Relaxed structures from a DFT study of Al on Si's site next to interstitial C in Si (Fd-3m)

They can include metastable forms and reference structures, such as a clean host or a free molecule. Learned potentials proposed many of the starting structures, and made any amorphous part.

A periodic cell (AlCSi215, charge -1), relaxed in HSE06:
217
Lattice="16.3327 0 0 0 0 16.3327 0 -16.3327 0" pbc="T T T"
Si 6.127 -15.654 0.678
Si 0.672 -15.649 0.667
Si 11.536 -15.644 0.667
Si 3.401 -12.929 0.678
Si 8.846 -12.928 0.69
Si 14.277 -12.904 0.666
Si 0.677 -10.207 0.683
Si 6.127 -10.209 0.69
Si 11.568 -10.205 0.68
Si 3.411 -7.519 0.667
Si 8.851 -7.487 0.68
Si 14.289 -7.489 0.684
Si 0.676 -4.781 0.662
Si 6.151 -4.778 0.666
Si 11.566 -4.766 0.684
Si 3.406 -2.05 0.667
Si 8.848 -2.046 0.683
Si 14.274 -2.046 0.662
Si 4.763 -14.292 2.033
Si 15.639 -14.268 2.004
Si 2.038 -11.568 2.036
Si 15.649 -8.854 2.045
Si 10.209 -8.847 2.045
Si 2.037 -6.175 1.993
Si 12.932 -6.123 2.047
Si 4.787 -3.417 2.004
Si 10.201 -3.406 2.045
Si 15.635 -3.42 2.01
Si 2.031 -0.692 2.016
Si 7.487 -0.684 2.036
Si 12.88 -0.685 1.993
Si 10.195 -14.291 2.056
Si 7.482 -11.573 2.051
Si 12.921 -11.562 2.05
Si 4.764 -8.861 2.056
Si 7.494 -6.134 2.05
Si 14.217 -15.616 3.293
Si 3.439 -4.838 3.293
Si 3.393 -15.663 3.371
Si 8.829 -15.655 3.414
Si 0.668 -12.924 3.385
Si 6.116 -12.94 3.409
Si 11.558 -12.923 3.411
Si 3.4 -10.226 3.414
Si 8.846 -10.209 3.406
Si 14.287 -10.206 3.414
Si 0.679 -7.497 3.396
Si 6.132 -7.497 3.411
Si 11.57 -7.485 3.407
Si 8.85 -4.769 3.414
Si 14.293 -4.762 3.408
Si 0.662 -2.061 3.355
Si 6.131 -2.054 3.385
Si 11.559 -2.044 3.396
Si 2.052 -3.53 4.591
Si 15.525 -0.67 4.591
Si 2.029 -14.301 4.722
Si 4.754 -0.693 4.722
Si 7.453 -14.309 4.783
Si 12.922 -14.291 4.756
Si 4.747 -11.602 4.783
Si 10.195 -11.569 4.774
Si 15.649 -11.574 4.768
Si 2.041 -8.855 4.764
Si 7.486 -8.86 4.774
Si 12.932 -8.836 4.778
Si 4.764 -6.133 4.756
Si 10.219 -6.123 4.778
Si 15.671 -6.123 4.759
Si 7.481 -3.406 4.768
Si 12.932 -3.384 4.759
Si 10.2 -0.681 4.764
Si 0.523 -15.652 5.92
Si 3.404 -2.2 5.921
Si 6.077 -15.676 6.143
Si 11.548 -15.636 6.124
Si 3.379 -12.978 6.143
Si 8.823 -12.934 6.13
Si 14.3 -12.949 6.131
Si 0.68 -10.212 6.128
Si 6.121 -10.232 6.13
Si 11.568 -10.207 6.128
Si 3.419 -7.507 6.124
Si 8.848 -7.487 6.128
Si 14.301 -7.463 6.131
Si 0.744 -4.777 6.07
Si 6.106 -4.755 6.131
Si 11.592 -4.754 6.131
Si 8.843 -2.043 6.128
Si 14.278 -1.978 6.07
Si 1.735 -0.987 6.973
Al 15.902 -3.153 7.444
Si 4.676 -14.379 7.543
Si 10.193 -14.282 7.486
Si 15.67 -14.328 7.482
Si 2.038 -11.581 7.487
Si 7.463 -11.592 7.504
Si 12.934 -11.574 7.482
Si 4.773 -8.862 7.486
Si 10.224 -8.832 7.493
Si 15.655 -8.841 7.486
Si 2.058 -6.138 7.457
Si 7.481 -6.121 7.482
Si 13.01 -6.046 7.512
Si 4.728 -3.385 7.482
Si 10.215 -3.4 7.486
Si 7.474 -0.685 7.487
Si 12.917 -0.664 7.457
C 2.182 -0.54 8.605
Si 8.839 -15.652 8.846
Si 14.284 -15.662 8.839
Si 11.566 -12.928 8.846
Si 3.403 -10.216 8.846
Si 8.847 -10.208 8.843
Si 14.295 -10.209 8.843
Si 0.685 -7.471 8.84
Si 6.127 -7.489 8.846
Si 11.609 -7.446 8.833
Si 3.393 -4.771 8.839
Si 8.847 -4.76 8.843
Si 14.418 -4.637 8.846
Si 11.584 -2.038 8.84
Si 0.699 -12.956 8.851
Si 6.082 -12.973 8.854
Si 6.099 -2.023 8.851
Si 3.389 -15.666 9.103
Si 0.98 -1.742 9.169
Si 7.486 -14.293 10.218
Si 12.933 -14.291 10.202
Si 4.762 -11.569 10.218
Si 10.211 -11.562 10.207
Si 15.656 -11.583 10.195
Si 2.04 -8.844 10.198
Si 7.493 -8.844 10.207
Si 12.936 -8.837 10.2
Si 4.764 -6.122 10.202
Si 10.218 -6.119 10.2
Si 15.654 -6.107 10.206
Si 7.472 -3.399 10.195
Si 12.948 -3.401 10.206
Si 10.211 -0.682 10.198
Si 2.054 -14.211 10.317
Si 2.083 -3.46 10.289
Si 4.844 -0.669 10.317
Si 15.595 -0.639 10.289
Si 11.568 -15.652 11.564
Si 0.665 -15.613 11.617
Si 6.186 -15.642 11.642
Si 3.413 -12.869 11.642
Si 8.849 -12.923 11.565
Si 14.291 -12.929 11.569
Si 0.682 -10.211 11.559
Si 6.132 -10.206 11.565
Si 11.572 -10.197 11.561
Si 3.403 -7.488 11.564
Si 8.858 -7.483 11.561
Si 14.3 -7.479 11.557
Si 0.68 -4.793 11.609
Si 6.126 -4.764 11.569
Si 11.576 -4.756 11.557
Si 3.442 -2.057 11.617
Si 8.844 -2.041 11.559
Si 14.262 -2.042 11.609
Si 10.209 -14.287 12.925
Si 7.488 -11.567 12.932
Si 12.929 -11.561 12.922
Si 4.768 -8.846 12.925
Si 10.211 -8.844 12.929
Si 15.652 -8.846 12.915
Si 7.494 -6.126 12.922
Si 12.93 -6.125 12.918
Si 10.209 -3.403 12.915
Si 15.65 -3.405 12.942
Si 2.04 -0.682 12.935
Si 4.775 -14.28 12.952
Si 15.64 -14.268 12.967
Si 2.038 -11.531 12.967
Si 2.05 -6.144 12.951
Si 4.787 -3.415 12.967
Si 7.524 -0.685 12.967
Si 12.911 -0.672 12.951
Si 3.404 -15.651 14.291
Si 8.864 -15.647 14.305
Si 14.275 -15.642 14.306
Si 0.676 -12.909 14.309
Si 6.132 -12.923 14.307
Si 11.566 -12.922 14.283
Si 3.409 -10.191 14.305
Si 8.849 -10.206 14.292
Si 14.29 -10.197 14.28
Si 0.682 -7.504 14.294
Si 6.133 -7.489 14.283
Si 11.573 -7.482 14.287
Si 3.413 -4.78 14.306
Si 8.858 -4.765 14.28
Si 14.284 -4.771 14.289
Si 0.68 -2.042 14.295
Si 6.146 -2.046 14.309
Si 11.551 -2.041 14.294
Si 2.041 -14.288 15.648
Si 12.93 -8.844 15.65
Si 10.211 -6.125 15.65
Si 15.646 -6.138 15.642
Si 2.041 -3.413 15.647
Si 12.917 -3.409 15.642
Si 4.767 -0.682 15.648
Si 15.642 -0.681 15.647
Si 7.493 -14.29 15.659
Si 12.912 -14.28 15.657
Si 4.766 -11.562 15.659
Si 10.206 -11.568 15.655
Si 15.643 -11.548 15.651
Si 2.04 -8.857 15.655
Si 7.487 -8.849 15.655
Si 4.775 -6.143 15.657
Si 7.507 -3.412 15.651
Si 10.198 -0.682 15.655

A periodic cell (AlCSi215, charge +1), relaxed in HSE06:
217
Lattice="16.3327 0 0 0 0 16.3327 0 -16.3327 0" pbc="T T T"
Si 0.678 -15.655 0.666
Si 6.125 -15.659 0.656
Si 11.573 -15.66 0.672
Si 3.403 -12.93 0.656
Si 8.847 -12.944 0.682
Si 14.292 -12.94 0.666
Si 0.674 -10.208 0.656
Si 6.121 -10.211 0.679
Si 11.563 -10.233 0.696
Si 3.389 -7.486 0.682
Si 8.838 -7.495 0.69
Si 14.281 -7.506 0.704
Si 0.672 -4.76 0.672
Si 6.1 -4.769 0.696
Si 11.56 -4.773 0.702
Si 8.826 -2.051 0.704
Si 3.393 -2.041 0.666
Si 14.288 -2.045 0.679
Si 4.78 -14.282 2.013
Si 10.219 -14.3 2.041
Si 15.657 -14.289 2.029
Si 2.051 -11.552 2.012
Si 7.492 -11.569 2.036
Si 12.938 -11.588 2.05
Si 10.208 -8.854 2.046
Si 4.763 -8.841 2.036
Si 2.033 -6.114 2.041
Si 7.479 -6.125 2.046
Si 4.745 -3.395 2.05
Si 15.652 -3.4 2.04
Si 2.044 -0.676 2.029
Si 12.932 -0.681 2.04
Si 15.657 -8.844 2.053
Si 12.931 -6.129 2.059
Si 10.203 -3.402 2.059
Si 7.489 -0.675 2.053
Si 8.882 -15.658 3.426
Si 3.426 -15.644 3.367
Si 14.297 -15.65 3.395
Si 0.689 -12.907 3.367
Si 6.136 -12.929 3.394
Si 11.574 -12.949 3.416
Si 3.403 -10.197 3.394
Si 8.849 -10.212 3.405
Si 14.292 -10.201 3.397
Si 0.674 -7.451 3.426
Si 6.121 -7.484 3.405
Si 11.566 -7.491 3.411
Si 3.383 -4.758 3.416
Si 8.842 -4.767 3.411
Si 14.295 -4.755 3.412
Si 0.683 -2.036 3.395
Si 6.132 -2.041 3.397
Si 11.578 -2.038 3.412
Si 2.083 -14.25 4.701
Si 4.779 -11.554 4.749
Si 15.671 -11.543 4.738
Si 4.79 -0.661 4.738
Si 7.509 -14.286 4.757
Si 12.95 -14.304 4.783
Si 10.219 -11.571 4.763
Si 2.047 -8.824 4.757
Si 7.49 -8.843 4.762
Si 12.935 -8.844 4.77
Si 4.762 -6.114 4.763
Si 10.205 -6.128 4.768
Si 15.649 -6.073 4.818
Si 2.028 -3.383 4.783
Si 7.489 -3.398 4.77
Si 12.934 -3.399 4.771
Si 10.26 -0.684 4.818
Si 15.667 -0.666 4.752
Si 0.729 -15.604 6.041
Si 6.149 -15.645 6.112
Si 3.423 -12.91 6.107
Si 8.868 -12.933 6.127
Si 14.298 -12.886 6.086
Si 0.688 -10.184 6.112
Si 6.134 -10.199 6.125
Si 11.574 -10.211 6.128
Si 3.4 -7.465 6.127
Si 8.846 -7.487 6.13
Si 14.289 -7.474 6.138
Si 6.122 -4.759 6.128
Si 11.569 -4.764 6.123
Si 3.447 -2.035 6.086
Si 8.858 -2.044 6.137
Si 14.304 -2.028 6.122
Si 11.638 -15.654 6.219
Si 0.679 -4.694 6.22
Si 15.749 -14.189 7.372
Si 2.144 -0.583 7.372
Si 4.805 -14.261 7.46
Si 10.228 -14.29 7.51
Si 7.506 -11.562 7.481
Si 12.944 -11.566 7.486
Si 2.072 -11.528 7.46
Si 10.212 -8.85 7.484
Si 4.77 -8.826 7.481
Si 15.656 -8.837 7.486
Si 2.043 -6.105 7.51
Si 7.483 -6.12 7.484
Si 12.921 -6.115 7.494
Si 4.766 -3.389 7.486
Si 10.217 -3.412 7.494
Si 7.495 -0.677 7.486
Si 15.634 -3.252 7.62
Si 13.081 -0.698 7.62
Si 3.452 -15.605 8.823
Si 0.728 -12.881 8.823
Si 6.148 -12.916 8.842
Si 3.416 -10.185 8.842
Si 14.298 -10.201 8.845
Si 6.131 -2.034 8.845
Si 8.857 -15.657 8.853
Si 14.684 -15.573 8.888
Si 11.638 -12.975 8.856
Si 8.867 -10.22 8.852
Si 0.676 -7.476 8.853
Si 6.113 -7.466 8.852
Si 11.561 -7.493 8.856
Si 8.84 -4.771 8.856
Si 14.247 -4.751 8.902
Si 3.358 -4.695 8.856
Si 11.582 -2.085 8.902
Si 0.76 -1.648 8.888
Al 14.702 -1.632 9.826
C 16.065 -0.267 9.807
Si 13.053 -14.355 10.202
Si 2.062 -14.271 10.177
Si 7.494 -14.292 10.207
Si 4.757 -11.576 10.195
Si 10.244 -11.598 10.207
Si 15.664 -11.564 10.196
Si 7.446 -8.887 10.202
Si 12.929 -8.852 10.209
Si 2.041 -8.839 10.207
Si 10.101 -6.232 10.207
Si 4.735 -6.088 10.207
Si 15.644 -6.12 10.218
Si 7.481 -3.404 10.209
Si 1.978 -3.28 10.202
Si 4.769 -0.669 10.196
Si 10.213 -0.689 10.218
Si 12.702 -3.631 10.307
Si 0.598 -15.735 11.282
Si 11.598 -15.663 11.548
Si 0.67 -4.735 11.548
Si 6.127 -15.649 11.565
Si 3.404 -12.929 11.558
Si 8.858 -12.935 11.565
Si 14.306 -12.919 11.57
Si 0.684 -10.206 11.565
Si 6.101 -10.232 11.569
Si 11.571 -10.214 11.573
Si 8.775 -7.557 11.588
Si 3.397 -7.475 11.565
Si 14.281 -7.492 11.575
Si 11.385 -4.948 11.645
Si 6.119 -4.762 11.573
Si 8.841 -2.051 11.575
Si 3.414 -2.027 11.571
Si 13.91 -2.423 11.877
Si 15.657 -14.379 12.817
Si 1.954 -0.675 12.817
Si 4.753 -14.296 12.919
Si 10.228 -14.297 12.914
Si 2.036 -11.58 12.919
Si 7.481 -11.582 12.924
Si 12.933 -11.57 12.931
Si 4.75 -8.851 12.924
Si 10.192 -8.873 12.938
Si 15.652 -8.849 12.928
Si 2.036 -6.105 12.914
Si 7.46 -6.141 12.938
Si 4.763 -3.399 12.931
Si 7.483 -0.681 12.928
Si 12.903 -6.175 12.961
Si 15.641 -3.493 12.999
Si 10.157 -3.43 12.961
Si 12.839 -0.692 12.999
Si 3.344 -15.662 14.228
Si 0.67 -12.989 14.228
Si 8.858 -15.658 14.279
Si 14.298 -15.672 14.26
Si 6.119 -12.942 14.284
Si 11.575 -12.936 14.286
Si 3.391 -10.214 14.284
Si 8.836 -10.229 14.299
Si 14.293 -10.213 14.291
Si 0.675 -7.475 14.279
Si 6.103 -7.497 14.299
Si 11.55 -7.527 14.321
Si 3.397 -4.758 14.286
Si 8.806 -4.783 14.321
Si 14.263 -4.825 14.343
Si 11.508 -2.07 14.343
Si 0.661 -2.035 14.26
Si 6.12 -2.04 14.292
Si 2.035 -14.298 15.629
Si 7.492 -14.297 15.638
Si 12.938 -14.306 15.632
Si 4.765 -11.568 15.639
Si 15.657 -11.601 15.617
Si 2.036 -8.84 15.638
Si 2.027 -3.395 15.632
Si 4.732 -0.676 15.617
Si 15.646 -0.687 15.642
Si 10.207 -11.586 15.655
Si 7.48 -8.852 15.653
Si 12.927 -8.875 15.674
Si 15.644 -6.16 15.683
Si 4.746 -6.126 15.655
Si 10.198 -6.135 15.667
Si 7.458 -3.406 15.674
Si 12.917 -3.416 15.672
Si 10.172 -0.688 15.683

A periodic cell (AlCSi215, net moment 1 μB), relaxed in HSE06:
217
Lattice="16.3327 0 0 0 0 16.3327 0 -16.3327 0" pbc="T T T"
Si 0.678 -15.656 0.665
Si 6.119 -15.66 0.652
Si 11.572 -15.662 0.675
Si 3.401 -12.933 0.655
Si 8.847 -12.944 0.682
Si 14.291 -12.94 0.668
Si 0.673 -10.215 0.652
Si 6.121 -10.212 0.678
Si 11.564 -10.23 0.693
Si 3.389 -7.486 0.682
Si 8.839 -7.494 0.69
Si 14.281 -7.511 0.711
Si 0.672 -4.762 0.675
Si 6.103 -4.769 0.693
Si 11.561 -4.773 0.701
Si 8.822 -2.052 0.711
Si 3.394 -2.042 0.668
Si 14.288 -2.046 0.681
Si 4.778 -14.284 2.013
Si 10.218 -14.299 2.042
Si 15.656 -14.291 2.031
Si 2.05 -11.555 2.013
Si 7.492 -11.569 2.036
Si 12.937 -11.584 2.047
Si 10.209 -8.852 2.047
Si 4.764 -8.841 2.036
Si 2.034 -6.115 2.042
Si 7.481 -6.124 2.047
Si 4.749 -3.397 2.047
Si 15.652 -3.4 2.044
Si 2.042 -0.677 2.031
Si 12.933 -0.682 2.044
Si 15.658 -8.853 2.051
Si 12.931 -6.127 2.062
Si 10.206 -3.402 2.062
Si 7.48 -0.675 2.051
Si 8.875 -15.661 3.42
Si 3.424 -15.645 3.37
Si 14.298 -15.65 3.4
Si 0.689 -12.909 3.37
Si 6.136 -12.93 3.393
Si 11.577 -12.946 3.412
Si 3.403 -10.198 3.394
Si 8.85 -10.212 3.406
Si 14.292 -10.204 3.399
Si 0.672 -7.458 3.42
Si 6.121 -7.483 3.406
Si 11.567 -7.489 3.415
Si 3.387 -4.756 3.412
Si 8.844 -4.766 3.415
Si 14.295 -4.755 3.417
Si 0.684 -2.036 3.4
Si 6.13 -2.041 3.399
Si 11.579 -2.039 3.417
Si 2.08 -14.254 4.707
Si 4.779 -11.554 4.749
Si 15.67 -11.547 4.741
Si 4.786 -0.664 4.741
Si 7.509 -14.287 4.757
Si 12.942 -14.303 4.779
Si 10.22 -11.572 4.763
Si 2.047 -8.824 4.757
Si 7.492 -8.842 4.763
Si 12.937 -8.843 4.772
Si 4.761 -6.114 4.763
Si 10.21 -6.123 4.775
Si 15.657 -6.079 4.81
Si 2.03 -3.391 4.779
Si 7.491 -3.396 4.772
Si 12.942 -3.391 4.781
Si 10.254 -0.677 4.809
Si 15.662 -0.671 4.759
Si 0.726 -15.607 6.05
Si 6.148 -15.645 6.113
Si 3.423 -12.911 6.107
Si 8.87 -12.934 6.129
Si 14.298 -12.893 6.087
Si 0.688 -10.185 6.113
Si 6.135 -10.199 6.125
Si 11.575 -10.211 6.128
Si 3.399 -7.464 6.129
Si 8.849 -7.485 6.132
Si 14.291 -7.47 6.136
Si 6.123 -4.758 6.128
Si 11.575 -4.758 6.133
Si 3.441 -2.036 6.087
Si 8.863 -2.042 6.136
Si 14.308 -2.025 6.142
Si 11.645 -15.668 6.209
Si 0.665 -4.688 6.209
Si 15.745 -14.19 7.384
Si 2.143 -0.588 7.384
Si 4.807 -14.259 7.462
Si 10.235 -14.298 7.496
Si 7.509 -11.561 7.48
Si 12.944 -11.569 7.486
Si 2.074 -11.527 7.462
Si 4.772 -8.825 7.48
Si 10.216 -8.848 7.487
Si 15.656 -8.835 7.485
Si 2.036 -6.099 7.496
Si 7.485 -6.118 7.487
Si 12.932 -6.111 7.503
Si 4.764 -3.389 7.486
Si 10.223 -3.402 7.503
Si 7.498 -0.677 7.485
Si 15.644 -3.244 7.638
Si 13.089 -0.689 7.638
Si 8.863 -15.657 8.849
Si 3.452 -15.603 8.82
Si 0.731 -12.881 8.82
Si 6.151 -12.915 8.841
Si 3.419 -10.183 8.841
Si 14.299 -10.202 8.845
Si 0.676 -7.47 8.849
Si 6.131 -2.034 8.845
Si 14.67 -15.588 8.877
Si 11.639 -12.982 8.852
Si 8.869 -10.22 8.852
Si 6.113 -7.464 8.852
Si 11.565 -7.488 8.856
Si 8.845 -4.768 8.856
Si 3.351 -4.694 8.852
Si 14.263 -4.737 8.9
Si 11.596 -2.07 8.9
Si 0.745 -1.663 8.877
Al 14.663 -1.671 9.791
C 16.046 -0.287 9.796
Si 13.059 -14.359 10.196
Si 2.056 -14.277 10.176
Si 7.497 -14.293 10.204
Si 4.757 -11.576 10.194
Si 10.247 -11.602 10.203
Si 15.664 -11.567 10.195
Si 7.45 -8.884 10.202
Si 12.931 -8.851 10.21
Si 2.04 -8.837 10.204
Si 10.113 -6.221 10.212
Si 4.731 -6.086 10.203
Si 15.641 -6.12 10.217
Si 7.483 -3.403 10.21
Si 1.974 -3.274 10.196
Si 4.766 -0.67 10.195
Si 10.214 -0.692 10.217
Si 12.731 -3.602 10.315
Si 0.581 -15.752 11.261
Si 11.603 -15.666 11.548
Si 0.667 -4.731 11.548
Si 6.128 -15.651 11.562
Si 3.401 -12.933 11.554
Si 8.86 -12.938 11.565
Si 14.302 -12.923 11.57
Si 0.683 -10.206 11.562
Si 6.102 -10.231 11.568
Si 11.572 -10.216 11.571
Si 8.782 -7.552 11.586
Si 3.396 -7.473 11.565
Si 14.284 -7.491 11.577
Si 11.405 -4.928 11.64
Si 6.117 -4.761 11.571
Si 3.41 -2.031 11.57
Si 8.843 -2.05 11.577
Si 13.942 -2.391 11.897
Si 15.655 -14.389 12.809
Si 1.945 -0.678 12.809
Si 4.751 -14.298 12.916
Si 10.231 -14.301 12.913
Si 2.035 -11.582 12.916
Si 7.482 -11.583 12.922
Si 12.935 -11.571 12.931
Si 4.75 -8.851 12.922
Si 10.194 -8.873 12.936
Si 15.652 -8.85 12.93
Si 2.032 -6.102 12.913
Si 7.46 -6.14 12.936
Si 4.763 -3.399 12.931
Si 7.483 -0.682 12.93
Si 12.906 -6.171 12.962
Si 15.638 -3.499 13.011
Si 10.162 -3.427 12.962
Si 12.834 -0.696 13.011
Si 3.338 -15.666 14.22
Si 0.667 -12.996 14.22
Si 8.858 -15.659 14.281
Si 14.294 -15.672 14.262
Si 6.118 -12.943 14.282
Si 11.575 -12.938 14.287
Si 3.39 -10.215 14.282
Si 8.837 -10.229 14.297
Si 14.293 -10.214 14.293
Si 0.675 -7.475 14.281
Si 6.104 -7.497 14.297
Si 11.552 -7.524 14.318
Si 3.396 -4.758 14.287
Si 8.809 -4.781 14.318
Si 0.661 -2.039 14.262
Si 6.12 -2.041 14.293
Si 14.269 -4.831 14.35
Si 11.503 -2.065 14.35
Si 2.033 -14.3 15.625
Si 7.491 -14.297 15.637
Si 12.938 -14.306 15.635
Si 4.764 -11.569 15.638
Si 15.656 -11.607 15.613
Si 2.036 -8.843 15.637
Si 2.027 -3.396 15.635
Si 4.726 -0.677 15.613
Si 15.645 -0.688 15.641
Si 10.207 -11.586 15.654
Si 7.481 -8.852 15.652
Si 12.927 -8.873 15.673
Si 15.643 -6.167 15.691
Si 4.747 -6.127 15.654
Si 10.199 -6.134 15.665
Si 7.461 -3.406 15.673
Si 12.917 -3.416 15.67
Si 10.166 -0.691 15.691

A periodic cell (AlCSi215, charge +1), relaxed in HSE06:
217
Lattice="16.3327 0 0 0 0 16.3327 0 -16.3327 0" pbc="T T T"
Si 0.674 -15.659 0.688
Si 6.132 -15.654 0.682
Si 11.538 -15.66 0.69
Si 3.409 -12.924 0.688
Si 8.878 -12.922 0.69
Si 14.284 -12.929 0.682
Si 0.68 -10.201 0.682
Si 6.142 -10.191 0.691
Si 11.573 -10.207 0.676
Si 3.411 -7.455 0.69
Si 8.85 -7.483 0.681
Si 14.29 -7.49 0.676
Si 0.673 -4.795 0.69
Si 6.126 -4.76 0.676
Si 11.566 -4.767 0.681
Si 14.274 -2.059 0.691
Si 3.404 -2.049 0.682
Si 8.843 -2.043 0.676
Si 4.772 -14.291 2.036
Si 15.644 -14.292 2.036
Si 2.042 -11.561 2.036
Si 7.51 -11.559 2.036
Si 12.928 -11.566 2.042
Si 4.774 -8.823 2.036
Si 10.213 -8.846 2.039
Si 15.65 -8.845 2.042
Si 7.487 -6.12 2.039
Si 12.929 -6.129 2.039
Si 4.767 -3.405 2.042
Si 10.204 -3.404 2.039
Si 15.642 -3.427 2.036
Si 2.041 -0.689 2.036
Si 7.488 -0.684 2.042
Si 12.906 -0.691 2.036
Si 10.208 -14.291 2.058
Si 2.042 -6.125 2.058
Si 3.407 -15.657 3.387
Si 8.846 -15.655 3.404
Si 14.271 -15.657 3.379
Si 0.676 -12.926 3.387
Si 6.145 -12.925 3.379
Si 11.57 -12.928 3.404
Si 3.408 -10.188 3.379
Si 8.859 -10.202 3.409
Si 14.287 -10.204 3.399
Si 0.678 -7.487 3.404
Si 6.131 -7.474 3.41
Si 11.57 -7.487 3.403
Si 3.405 -4.763 3.404
Si 8.846 -4.763 3.403
Si 14.286 -4.776 3.41
Si 0.676 -2.062 3.379
Si 6.129 -2.046 3.399
Si 11.557 -2.047 3.41
Si 2.042 -14.291 4.73
Si 15.651 -11.567 4.75
Si 4.791 -11.542 4.711
Si 4.766 -0.682 4.75
Si 15.625 -0.708 4.711
Si 7.497 -14.281 4.751
Si 12.92 -14.302 4.751
Si 10.219 -11.566 4.771
Si 2.052 -8.836 4.751
Si 7.495 -8.838 4.764
Si 12.931 -8.848 4.765
Si 4.767 -6.114 4.771
Si 10.208 -6.125 4.761
Si 15.649 -6.135 4.771
Si 2.031 -3.413 4.751
Si 7.485 -3.402 4.765
Si 12.921 -3.412 4.764
Si 10.198 -0.684 4.771
Si 0.655 -15.678 6.042
Si 3.428 -12.905 6.042
Si 6.145 -15.658 6.096
Si 11.563 -15.655 6.124
Si 8.853 -12.928 6.124
Si 14.271 -12.925 6.096
Si 0.675 -10.188 6.096
Si 6.131 -10.203 6.115
Si 11.581 -10.207 6.134
Si 3.405 -7.48 6.124
Si 8.853 -7.48 6.129
Si 14.29 -7.498 6.134
Si 0.678 -4.77 6.124
Si 6.126 -4.752 6.134
Si 11.563 -4.77 6.129
Si 3.408 -2.062 6.096
Si 8.835 -2.043 6.134
Si 14.286 -2.047 6.115
Si 15.617 -14.343 7.393
Si 4.8 -14.24 7.393
Si 2.093 -11.533 7.393
Si 1.99 -0.716 7.393
Si 10.208 -14.291 7.487
Si 7.492 -11.561 7.478
Si 12.943 -11.576 7.493
Si 15.659 -8.86 7.493
Si 4.772 -8.841 7.478
Si 10.215 -8.846 7.486
Si 2.042 -6.125 7.487
Si 7.487 -6.118 7.486
Si 12.929 -6.132 7.486
Si 4.757 -3.39 7.493
Si 10.201 -3.404 7.486
Si 15.645 -3.408 7.478
Si 7.473 -0.674 7.493
Si 12.925 -0.688 7.478
Si 3.277 -15.525 8.643
Si 0.808 -13.056 8.643
Si 8.844 -15.651 8.846
Si 14.283 -15.65 8.834
Si 6.134 -12.933 8.833
Si 11.572 -12.932 8.846
Si 3.4 -10.199 8.833
Si 8.853 -10.204 8.846
Si 0.683 -7.489 8.846
Si 6.129 -7.481 8.846
Si 3.401 -4.761 8.846
Si 14.287 -4.769 8.846
Si 0.683 -2.05 8.834
Si 11.564 -2.046 8.846
Si 14.366 -10.283 8.861
Si 11.588 -7.505 8.852
Si 8.828 -4.745 8.852
Si 6.05 -1.967 8.861
C 2.042 -14.291 9.215
Si 7.486 -14.286 10.205
Si 12.93 -14.297 10.206
Si 15.789 -11.706 10.183
Si 10.212 -11.568 10.205
Si 4.816 -11.517 10.178
Si 12.971 -8.888 10.2
Si 2.047 -8.847 10.205
Si 7.507 -8.827 10.206
Si 4.765 -6.121 10.205
Si 10.208 -6.125 10.201
Si 15.651 -6.129 10.205
Si 2.036 -3.403 10.206
Si 7.445 -3.361 10.2
Si 12.909 -3.424 10.206
Si 10.204 -0.682 10.205
Si 15.6 -0.733 10.179
Si 4.627 -0.544 10.183
Al 2.042 -14.294 11.084
Si 11.567 -15.656 11.566
Si 6.1 -15.628 11.558
Si 14.316 -12.954 11.558
Si 8.85 -12.926 11.566
Si 0.705 -10.233 11.558
Si 6.155 -10.178 11.569
Si 11.581 -10.214 11.565
Si 3.407 -7.483 11.566
Si 8.858 -7.475 11.57
Si 14.298 -7.498 11.564
Si 0.677 -4.766 11.566
Si 6.119 -4.752 11.565
Si 11.558 -4.775 11.57
Si 14.261 -2.072 11.569
Si 3.379 -2.017 11.558
Si 8.835 -2.036 11.565
Si 0.447 -15.887 11.809
Si 3.635 -12.698 11.806
Si 10.208 -14.291 12.924
Si 7.496 -11.563 12.931
Si 12.95 -11.579 12.914
Si 15.662 -8.867 12.914
Si 4.77 -8.837 12.931
Si 10.219 -8.846 12.923
Si 2.042 -6.125 12.924
Si 7.487 -6.114 12.923
Si 12.929 -6.136 12.923
Si 4.755 -3.383 12.914
Si 10.197 -3.404 12.923
Si 15.646 -3.413 12.931
Si 7.466 -0.672 12.914
Si 12.92 -0.687 12.931
Si 4.84 -14.285 13.024
Si 15.576 -14.297 13.024
Si 2.048 -11.494 13.023
Si 2.036 -0.757 13.025
Si 3.4 -15.649 14.314
Si 8.839 -15.65 14.279
Si 0.684 -12.933 14.314
Si 11.577 -12.933 14.279
Si 8.858 -10.201 14.288
Si 14.295 -10.212 14.283
Si 0.683 -7.494 14.279
Si 6.132 -7.475 14.288
Si 11.571 -7.488 14.291
Si 3.4 -4.756 14.279
Si 8.845 -4.762 14.291
Si 14.284 -4.775 14.288
Si 6.121 -2.038 14.283
Si 11.558 -2.049 14.288
Si 14.234 -15.674 14.356
Si 6.182 -12.909 14.356
Si 3.424 -10.151 14.356
Si 0.659 -2.1 14.357
Si 10.222 -11.566 15.641
Si 12.934 -8.85 15.647
Si 7.494 -8.839 15.646
Si 4.767 -6.111 15.641
Si 10.208 -6.125 15.65
Si 15.649 -6.138 15.641
Si 7.483 -3.4 15.647
Si 12.923 -3.41 15.646
Si 10.194 -0.684 15.641
Si 2.042 -14.291 15.673
Si 7.523 -14.294 15.685
Si 12.893 -14.289 15.685
Si 4.778 -11.555 15.678
Si 15.647 -11.564 15.658
Si 2.039 -8.81 15.685
Si 2.044 -3.441 15.685
Si 4.769 -0.686 15.658
Si 15.638 -0.695 15.678
